DFT results

We ran DFT (r2SCAN) on CmS$_{2}$ in P2$_{1}$/m, #11 and found that its maximum atom-resolved spin moment is 6.726 Bohr magnetons.
We ran GFN1-xTB (tight binding) on Ag$_{3}$CuBr$_{8}$ in R$\bar{3}$m, #166 and found that its average volume per atom is 26 Å^3/atom.
When TiIrCoCu in Pmmm is calculated with DFT-PBEsol, the orbital magnetic moment of the most magnetic element is 0.077 Bohr magnetons.
We ran DFT (r2SCAN) on Mo$_{15}$Sn$_{2}$Se$_{19}$ in R$\bar{3}$c, #167 and found that its wavenumber of the lowest-lying optical phonon at the Brillouin zone centre (negative if imaginary) is -42.57 cm-1.
When Ni$_{2}$Pd$_{4}$Ge$_{3}$ in Amm2, #38 is calculated with DFT (r2SCAN), the D(E) averaged from about 0.2 eV below to about 0.2 eV above E$_{F}$ is 0.299 states/eV per atom.
We ran mBEEF on Nb$_{2}$Ni in I4/mcm, #140 and found that its theoretical E$_{g}$ is 0.0 eV.
When PbGe6Se3Te4 in R3m is calculated with r²SCAN+rVV10, the electron effective mass is 0.38 m0.
We ran HISS on Ta$_{6}$W$_{5}$Nb in Immm, #71 (-1.5% biaxial strain in (001), no Poisson relaxation) and found that its theoretical E$_{g}$ is 0.0 eV.
When Sr$_{2}$CrTaO$_{6}$ in P4/mbm, #127 (↑↓↑↓ spin stacking of (100) planes) is calculated with DFT-PBEsol, the maximum atom-resolved spin moment is 2.452 Bohr magnetons and the total energy with respect to the ferromagnetically initialized calculation is -224.1 meV per Cr atom.
When Sr$_{2}$CdZnO$_{2}$Se$_{2}$ in P3m1, #156 is calculated with SCAN+rVV10, the formation enthalpy is -1.9 eV atom⁻¹.
When SnSiN$_{2}$ in P$\bar{6}$m2, #187 is calculated with rev-vdW-DF2, the average volume per atom is 15 Å^3/atom.
We ran r²SCAN+rVV10 on Ni$_{6}$Ga$_{2}$Zn in C2/m, #12 (remark: doubtful: it includes the strain energy of another functional's geometry) and found that its formation enthalpy is -0.2 eV atom⁻¹.
When Ca$_{3}$Ag$_{2}$Sn in P4/mmm, #123 is calculated with HISS, the wavenumber of the lowest-lying optical phonon at the Brillouin zone centre (negative if imaginary) is 61.09 cm-1.
We ran HSE12 on Cs$_{3}$RbIr$_{2}$Cl$_{2}$Br$_{10}$ in Pmm2, #25 (4 GPa) and found that its maximum atom-resolved spin moment is 0.754 Bohr magnetons.
When Cd6S4SeTe in Cm is calculated with PET-OMat-S (machine-learned potential), the Hill-averaged shear modulus G$_{H}$ is 15.59 GPa, the Hill Young's modulus E$_{H}$ is 42.13 GPa, the Hill-averaged Poisson ratio is 0.351, the longitudinal wave velocity of the polycrystalline aggregate is 3.715 km s⁻¹, the polycrystalline shear wave velocity is 1.778 km s⁻¹ and the Θ$_{D}$ (elastic) is 195.3 K.
When C$_{8}$H$_{4}$P$_{2}$ in P2$_{1}$/c, #14 is calculated with DFT (LDA) (remark: doubtful: it includes the strain energy of another functional's geometry), the formation enthalpy is 0.4 eV atom⁻¹.
When PtCo$_{2}$Ge$_{4}$ in R$\bar{3}$m, #166 is calculated with MACE-MPA-0 (machine-learned potential), the Hill-averaged shear modulus G$_{H}$ is 47.15 GPa, the Hill Young's modulus E$_{H}$ is 127.9 GPa, the stiffness matrix element C11 is 178.1 GPa, the stiffness matrix element C12 is 129.3 GPa, the stiffness matrix element C13 is 113.3 GPa and the stiffness matrix element C33 is 284.2 GPa.
When Mg$_{2}$LaInSi in I4mm, #107 is calculated with SCAN, the D(E) averaged from about 0.2 eV below to about 0.2 eV above E$_{F}$ is 0.550 states/eV per atom.
When HfV3Pb2C2 in P3m1 is calculated with PET-OMAD-S (machine-learned potential), the stiffness matrix element C44 is 62.05 GPa, the Hill-averaged Poisson ratio is 0.281, the longitudinal wave velocity of the polycrystalline aggregate is 4.524 km s⁻¹, the polycrystalline shear wave velocity is 2.498 km s⁻¹ and the Θ$_{D}$ (elastic) is 338.1 K.
When Ga$_{3}$B$_{2}$Sb$_{5}$ in I$\bar{4}$m2, #119 is calculated with PET-OMat-S (machine-learned potential), the average volume per atom is 25 Å^3/atom.
We ran hybrid DFT (HSE06) on FePd3 in I4/mmm and found that its total magnetic moment per atom is 1.1 Bohr magnetons per atom. Experimentally, FePd3 (Cu3Au type, Pm-3m) has a saturation moment per atom of 1.09 μB (0 K, ordered state).
When NbMo$_{2}$O$_{6}$ in P4$_{2}$/mnm, #136 (-1.5% isotropic strain within the (100) plane) is calculated with DFT-PBEsol, the average volume per atom is 11 Å^3/atom.
When RuNiCu in Imm2, #44 (10 GPa) is calculated with DFT (r2SCAN), the average volume per atom is 11 Å^3/atom.
When strontium manganese tungsten oxide (Sr2MnWO6) in #14 is calculated with TM (remark: not the ground state; doubtful: the gap is so narrow that the bands may be crossed or inverted), the theoretical E$_{g}$ is 0.1 eV.
We ran SevenNet-l3i5 (machine-learned potential) on TaMoCo$_{10}$ in R$\bar{3}$, #148 and found that its Hill-averaged shear modulus G$_{H}$ is 62.98 GPa, its Hill Young's modulus E$_{H}$ is 171.6 GPa, its stiffness matrix element C11 is 297.8 GPa, its stiffness matrix element C12 is 195.2 GPa, its stiffness matrix element C13 is 132.3 GPa and its stiffness matrix element C33 is 348.5 GPa.
When FeZn6 in Fm-3m (spins ferromagnetic) is calculated with AM05 (remark: doubtful), the spin polarization P close to the Fermi level is 19.96 %.
When Pt$_{5}$SSe$_{4}$Te$_{5}$ in P3m1, #156 (+1% isotropic strain within the (0001) plane) is calculated with r²SCAN+D3(BJ), the average volume per atom is 22 Å^3/atom.
When MoCu$_{5}$ in P$\bar{6}$2m, #189 is calculated with MACE-MPA-0 (machine-learned potential), the average volume per atom is 13 Å^3/atom.
We ran DFT (LDA) on C6H8B2Te4 in P-1 and found that its theoretical E$_{g}$ is 1.5 eV.
We ran r²SCAN+rVV10 on PoBiBr in P3m1, #156 (under uniaxial strain of +3% in the [11$\bar{2}$0] direction) and found that its electron effective mass is 0.14 m0.
When CdZnTe$_{2}$ in P$\bar{4}$m2, #115 (under uniaxial strain of +2% in the [110] direction) is calculated with PET-OMAD-S (machine-learned potential), the ΔE vs. the undeformed cell is 1.222 meV per atom and the σ (uniaxial, tension positive) is 0.637 GPa.
When SrAg2IrF8 in P2/m is calculated with DFT (LDA) (remark: doubtful: the smearing may have much effect on the result), the maximum atom-resolved spin moment is 0.000 Bohr magnetons.